According to rev-vdW-DF2, a two-dimensional crystal of CdI2-type GeI<sub>2</sub> (number of layers: 1) has a mean electron effective mass of 0.23 electron masses. At the DFT (PBE) level, LaGe<sub>2</sub>TaO<sub>8</sub> (space group I-4m2, No. 119) shows a mean electron effective mass of 0.44 electron masses. At the r2SCAN meta-GGA level, Cs<sub>3</sub>P<sub>2</sub>BrCl<sub>8</sub> (space group C2/m, No. 12) (remark: doubtful) shows a mean electron effective mass of 0.62 electron masses. According to DFT-LDA, Sn<sub>3</sub>Si<sub>5</sub>GeC<sub>9</sub> (space group P31m, No. 157) has a mean electron effective mass of 0.29 electron masses. According to rev-vdW-DF2, Sn<sub>2</sub>BiNbO<sub>6</sub> (space group R3, No. 146) has a mean electron effective mass of 1.21 electron masses. At the PBE+D3(BJ) level, Mo<sub>4</sub>S<sub>5</sub>Te<sub>2</sub>Se (space group Pm, No. 6) shows a mean electron effective mass of 0.62 electron masses. At the RPBE level, GaAlS<sub>3</sub> (space group C2/m, No. 12) shows a mean electron effective mass of 0.17 electron masses. At the vdW-DF2 level, a sheet of 2H-WS2 (space group P63/mmc) (3 layers) shows a mean electron effective mass of 0.35 electron masses. According to DFT (PBE), a two-dimensional crystal of TlF-I (space group P4/nmm, No. 129) (2L) has a mean electron effective mass of 0.41 electron masses. At the DFT (PBEsol) level, Sc<sub>4</sub>In<sub>4</sub>AlGaN<sub>10</sub> (space group Pm, No. 6) (remark: doubtful) shows a mean electron effective mass of 0.48 electron masses. According to DFT (PBEsol), ordered CdTe<sub>0.75</sub>S<sub>0.25</sub> (space group P-43m, No. 215) has a mean electron effective mass of 0.06 electron masses. At the PW91 level, NaSbTeSe (space group P2/m, No. 10) shows a mean electron effective mass of 0.16 electron masses. At the DFT (PBEsol) level, Zn<sub>7</sub>CdS<sub>2</sub>Se<sub>2</sub>Te<sub>4</sub> (space group Pm, No. 6) shows a mean electron effective mass of 0.09 electron masses. At the PBE+D3 level, ZnCd<sub>3</sub>S<sub>3</sub>Se (space group Amm2, No. 38) shows a mean electron effective mass of 0.11 electron masses. According to DFT (PBEsol), YSc<sub>2</sub>InN<sub>4</sub> (space group I4/mmm, No. 139) has a mean electron effective mass of 0.30 electron masses. At the rev-vdW-DF2 level, a two-dimensional crystal of Sn<sub>2</sub>BiSb<sub>3</sub>Te<sub>8</sub> (space group Pm, No. 6) (2L) shows a mean electron effective mass of 0.10 electron masses.